Simulation summary

CsLaSnSe₄ in P2₁ | r2SCAN+rVV10 | E_nonpolar − E_polar: 10.6 meV atom⁻¹ | polarisation switching energy barrier E_b: 10.6 meV atom⁻¹
Rb₃Ta₃V₂O₁₄ in P31m | r2SCAN, an upper bound | E_nonpolar − E_polar: 47.1 meV atom⁻¹ | polarisation switching energy barrier E_b: 47.1 meV atom⁻¹
Bi₂CdPdO₆ in R3 | vdW-DF3-opt2 | E_nonpolar − E_polar: -20.5 meV atom⁻¹ | polarisation switching energy barrier E_b: 69.7 meV atom⁻¹
tungsten oxytetrabromide in I4 | r2SCAN+D4 | E_nonpolar − E_polar: 7.3 meV atom⁻¹ | polarisation switching energy barrier E_b: 7.3 meV atom⁻¹
Sr2BiNbO6 in Pc | r2SCAN, an upper bound | E_nonpolar − E_polar: 0.9 meV atom⁻¹ | polarisation switching energy barrier E_b: 0.9 meV atom⁻¹